First-principles data

Crystal, Symmetry, Case, Theory, Remark, Isotropic ¹⁷O hyperfine coupling a [MHz], Axial ¹⁷O hyperfine coupling b (A∥ = a + 2b) [MHz], Quadrupole coupling eQVzz/h of ¹⁷O [MHz], Field-gradient asymmetry η, Net spin on the atom (in its Voronoi cell) [electrons], Net s spin on the atom (in its PAW sphere) [electrons]
HfZrO4, Pc, "Ga dopant on a Hf site next to a Ta dopant on a Hf site, polar orthorhombic phase, Hf and Zr in alternate (001) planes, charge +1, spin 1/2, about C1 symmetry, nucleus: O with 1 Ga at 2.02 Å, 1 Zr at 2.35 Å and 1 Hf at 2.37 Å, with the most spin", HSE06 hybrid DFT, "a lower, rearranged state exists", -49.2, -122, -13.0, 0.34, 0.813, 0.012